Calculated properties

Within r2SCAN-D4//ωB97X-D3(BJ), the gas-phase dissociative ionization e⁻ + Ru(MeCp)H → Ru(MeCp)⁺ + H + 2 e⁻ (remark: not checked against measurements) is found to have a thermodynamic threshold (T = 0 K) of 8.83 eV.
the gas-phase dissociative electron attachment e⁻ + GeEt4 → GeEt3 + C2H5⁻ was studied in PBE0-D3(BJ)//ωB97X-D3(BJ) (remark: not checked against measurements), where its thermodynamic threshold (T = 0 K) equals 3.53 eV.
Within PBE0-D3(BJ)//ωB97X-D3(BJ), the CoH(CO)₂⁺ + CO + 2e⁻ channel in electron ionization of gas-phase CoH(CO)₃ (remark: not checked against measurements) is found to have a thermodynamic threshold (T = 0 K) of 9.03 eV.
Within CCSD(T)//ωB97X-D3(BJ), the gas-phase dissociative electron attachment e⁻ + MoOCl(OEt) → MoCl(OEt) + O⁻ (remark: not checked against measurements; some of this molecule's thresholds have a large triples correction) is found to have a thermodynamic threshold (T = 0 K) of 5.46 eV.
the gas-phase dissociative ionization e⁻ + Ta(NtBu)H2 → Ta(NtBu)H⁺ + H + 2 e⁻ was studied in PBE0-D3(BJ)//ωB97X-D3(BJ) (remark: not checked against measurements), where its thermodynamic threshold (T = 0 K) equals 9.75 eV.
Within B2GP-PLYP-D3(BJ)//ωB97X-D3(BJ), the gas-phase dissociative ionization e⁻ + TeCl(NCO) → Te(NCO) + Cl⁺ + 2 e⁻ (remark: not checked against measurements) is found to have a thermodynamic threshold (T = 0 K) of 15.37 eV.
Within PBE0-D3(BJ)//ωB97X-D3(BJ), the gas-phase reaction e + W(CO)₃(PH₃) → CO⁺ + W(CO)₂(PH₃) + 2e (remark: not checked against measurements) is found to have a thermodynamic threshold (T = 0 K) of 16.51 eV.
the gas-phase ion-pair formation e⁻ + AlCl2(Me-amd) → AlCl2⁻ + Me-amd⁺ (rearranged) + e⁻ (Me-amd: N,N'-dimethylacetamidinato) was studied in PBE0-D3(BJ)//ωB97X-D3(BJ) (remark: not checked against measurements), where its thermodynamic threshold (T = 0 K) equals 11.12 eV.
the gas-phase ion-pair formation e⁻ + RuEt → Ru⁻ + C2H5⁺ + e⁻ was studied in PBE0-D3(BJ)//ωB97X-D3(BJ) (remark: not checked against measurements; a species has a lower, rearranged form; an atom's spin-orbit lowering may be too small), where its thermodynamic threshold (T = 0 K) equals 9.44 eV.
the gas-phase dissociative ionization e⁻ + ZrCpBr → ZrCp⁺ + Br + 2 e⁻ was studied in r2SCAN-D4//ωB97X-D3(BJ) (remark: not checked against measurements), where its thermodynamic threshold (T = 0 K) equals 10.43 eV.
Within B2GP-PLYP-D3(BJ)//ωB97X-D3(BJ), the gas-phase ion-pair formation e⁻ + Al(vinyl)Cl → Al(vinyl)⁺ + Cl⁻ + e⁻ (remark: not checked against measurements) is found to have a thermodynamic threshold (T = 0 K) of 7.81 eV.
the gas-phase EI fragmentation pathway IrCl(NH₂) + e⁻ → Ir(NH₂) + Cl⁺ + 2e⁻ was studied in r2SCAN-D4//ωB97X-D3(BJ) (remark: not checked against measurements; a ground state's spin is unsure), where its thermodynamic threshold (T = 0 K) equals 17.12 eV.
Within ωB97M-V//ωB97X-D3(BJ), the gas-phase ion-pair formation e⁻ + SiH2F(NsBu2) → SiH2F⁻ + NsBu2⁺ (rearranged) + e⁻ (remark: not checked against measurements) is found to have a thermodynamic threshold (T = 0 K) of 7.17 eV.
Within r2SCAN-D4//ωB97X-D3(BJ), the reaction GeF₄(thf)(g) + e⁻ → GeF₃(thf)(g) + F⁻(g) (thf: tetrahydrofuran) (remark: not checked against measurements) is found to have a thermodynamic threshold (T = 0 K) of 1.92 eV.
Within ωB97M-V//ωB97X-D3(BJ), the gas-phase dissociative electron attachment e⁻ + Ge(O)Me → GeO + CH3⁻ (remark: not checked against measurements) is found to have a thermodynamic threshold (T = 0 K) of 0.46 eV.
dissociative electron attachment to gas-phase As(SiH₃)₃ forming SiH₃⁻ and As(SiH₃)₂ was studied in CCSD(T)//ωB97X-D3(BJ) (remark: not checked against measurements), where its thermodynamic threshold (T = 0 K) equals 1.47 eV.
Within CCSD(T)//ωB97X-D3(BJ), the gas-phase EI fragmentation pathway ZnClBr + e⁻ → ZnCl + Br⁺ + 2e⁻ (remark: not checked against measurements) is found to have a thermodynamic threshold (T = 0 K) of 15.61 eV.
the F⁻ + CrF⁺ ion-pair channel of gas-phase CrF₂ under electron impact was studied in ωB97M-V//ωB97X-D3(BJ) (remark: not checked against measurements), where its thermodynamic threshold (T = 0 K) equals 9.78 eV.
the gas-phase ion-pair formation e⁻ + SbH2(OMe) → SbH2⁻ + OCH3⁺ (rearranged) + e⁻ was studied in B2GP-PLYP-D3(BJ)//ωB97X-D3(BJ) (remark: not checked against measurements), where its thermodynamic threshold (T = 0 K) equals 8.67 eV.
Within B2GP-PLYP-D3(BJ)//ωB97X-D3(BJ), the gas-phase dissociative electron attachment e⁻ + SiH2(tBu) → SiH(tBu)⁻ + H (remark: not checked against measurements) is found to have a thermodynamic threshold (T = 0 K) of 2.02 eV.
Within ωB97M-V//ωB97X-D3(BJ), the gas-phase dissociative electron attachment e⁻ + SnMe2I2 → SnMe2I⁻ + I (remark: not checked against measurements) is found to have a thermodynamic threshold (T = 0 K) of 0.28 eV.
Within r2SCAN-D4//ωB97X-D3(BJ), the gas-phase EI fragmentation pathway AlClBr + e⁻ → AlCl + Br⁺ + 2e⁻ (remark: not checked against measurements) is found to have a thermodynamic threshold (T = 0 K) of 14.51 eV.
the gas-phase dissociative electron attachment e⁻ + SiOCl → SiO⁻ + Cl was studied in B2GP-PLYP-D3(BJ)//ωB97X-D3(BJ) (remark: not checked against measurements), where its thermodynamic threshold (T = 0 K) equals 1.77 eV.
Within ωB97M-V//ωB97X-D3(BJ), the gas-phase ion-pair formation e⁻ + AlMe2(OH2) → AlMe(OH2)⁺ + CH3⁻ + e⁻ (remark: not checked against measurements) is found to have a thermodynamic threshold (T = 0 K) of 8.51 eV.